Within r2SCAN, Al on Ga's site next to a vacancy of Ga in InGaZnO4 (space group P2/m) (Ga and Zn ordered in rows, charge -3, C1 symmetry, atom: the defect's Al, with 5 O as neighbours) is found to have a single-atom (Einstein) wavenumber (stiffest axis, with all other atoms held) of 566 cm-1, a single-atom (Einstein) wavenumber (middle axis, with all other atoms held) of 478 cm-1 and a single-atom (Einstein) wavenumber (softest axis, with all other atoms held) of 342 cm-1.
A magnesium-on-silicon substitution next to a silicon-on-carbon antisite defect in 4H-SiC (4H polytype, charge +3, Cs symmetry, atom: the defect's Si, with 4 C, 1 Mg and 3 Si as neighbours) was studied in r2SCAN, where its single-atom (Einstein) wavenumber (stiffest axis, with all other atoms held) equals 559 cm-1, its single-atom (Einstein) wavenumber (middle axis, with all other atoms held) equals 527 cm-1 and its single-atom (Einstein) wavenumber (softest axis, with all other atoms held) equals 480 cm-1.
An oxygen-on-nitrogen substitution next to a scandium-on-aluminum substitution in wurtzite AlN (space group P6_3mc, no. 186) (charge -1, Cs symmetry, atom: the defect's O, with 3 Al and 1 Sc as neighbours) was studied in r2SCAN, where its single-atom (Einstein) wavenumber (stiffest axis, with all other atoms held) equals 720 cm-1, its single-atom (Einstein) wavenumber (middle axis, with all other atoms held) equals 553 cm-1 and its single-atom (Einstein) wavenumber (softest axis, with all other atoms held) equals 461 cm-1.
Within RPBE at r²SCAN's lattice, an oxygen-on-nitrogen substitution next to an oxygen-on-nitrogen substitution in cubic BN (charge 0, Cs symmetry, atom: the defect's O with the shorter distance to its nearest B, with 3 B as neighbours) is found to have a single-atom (Einstein) wavenumber (stiffest axis, with all other atoms held) of 836 cm-1.
A boron-on-beryllium substitution next to a boron-on-beryllium substitution in wurtzite BeO (space group P6_3mc, no. 186) (charge -2, C1 symmetry, atom: the defect's B with the longer distance to its nearest O, with 2 O, 1 B and 1 Be as neighbours) was studied in r2SCAN, where its single-atom (Einstein) wavenumber (stiffest axis, with all other atoms held) equals 1111 cm-1, its single-atom (Einstein) wavenumber (middle axis, with all other atoms held) equals 802 cm-1 and its single-atom (Einstein) wavenumber (softest axis, with all other atoms held) equals 560 cm-1.
A fluorine-on-oxygen substitution in ZrHfO4 (space group Pc, no. 7) (polar orthorhombic phase, Hf and Zr in alternate (001) planes, charge -1, at a 3-fold site of O, C1 symmetry, atom: the defect's F, with 2 Zr, 1 Hf and 4 O as neighbours) was studied in HSE06 at r²SCAN's lattice, where its single-atom (Einstein) wavenumber (stiffest axis, with all other atoms held) equals 426 cm-1.
Within r2SCAN, a calcium-on-lanthanum substitution next to the hydrogen interstitial in rhombohedral AlLaO3 (space group R-3c, no. 167) (charge 0, C1 symmetry, atom: the defect's H, with 1 O, 1 Ca and 1 La as neighbours) is found to have a single-atom (Einstein) wavenumber (stiffest axis, with all other atoms held) of 3114 cm-1, a single-atom (Einstein) wavenumber (middle axis, with all other atoms held) of 1087 cm-1 and a single-atom (Einstein) wavenumber (softest axis, with all other atoms held) of 991 cm-1.
A lithium-on-hafnium substitution in m-HfO2 (charge -3, C1 symmetry, atom: the defect's Li, with 4 O as neighbours) was studied in RPBE at r²SCAN's lattice, where its single-atom (Einstein) wavenumber (stiffest axis, with all other atoms held) equals 385 cm-1.
A nitrogen-on-phosphorus substitution next to a silicon-on-indium substitution in zinc-blende InP (space group F-43m, no. 216) (charge +1, C3v symmetry, atom: the defect's N, with 1 Si and 3 In as neighbours) was studied in r2SCAN, where its single-atom (Einstein) wavenumber (stiffest axis, with all other atoms held) equals 550 cm-1, its single-atom (Einstein) wavenumber (middle axis, with all other atoms held) equals 347 cm-1 and its single-atom (Einstein) wavenumber (softest axis, with all other atoms held) equals 347 cm-1.
A boron-on-gallium substitution next to a nitrogen vacancy in wurtzite GaN (space group P6_3mc, no. 186) (charge +1, C3v symmetry, atom: the defect's B, with 3 N as neighbours) was studied in r2SCAN, where its single-atom (Einstein) wavenumber (stiffest axis, with all other atoms held) equals 804 cm-1, its single-atom (Einstein) wavenumber (middle axis, with all other atoms held) equals 791 cm-1 and its single-atom (Einstein) wavenumber (softest axis, with all other atoms held) equals 624 cm-1.
Within r2SCAN, a silicon-on-germanium substitution next to an oxygen vacancy in rutile GeO2 (charge +2, C2v symmetry, atom: the defect's Si, with 5 O as neighbours) is found to have a single-atom (Einstein) wavenumber (stiffest axis, with all other atoms held) of 598 cm-1, a single-atom (Einstein) wavenumber (middle axis, with all other atoms held) of 580 cm-1 and a single-atom (Einstein) wavenumber (softest axis, with all other atoms held) of 494 cm-1.
F on O's site next to Si on La's site in hexagonal La2O3 (space group P-3m1) (charge 0, at a 4-fold site of O, C1 but nearly Cs symmetry, atom: the defect's F, with 3 La and 2 O as neighbours) was studied in r2SCAN, where its single-atom (Einstein) wavenumber (stiffest axis, with all other atoms held) equals 301 cm-1, its single-atom (Einstein) wavenumber (middle axis, with all other atoms held) equals 258 cm-1 and its single-atom (Einstein) wavenumber (softest axis, with all other atoms held) equals 215 cm-1.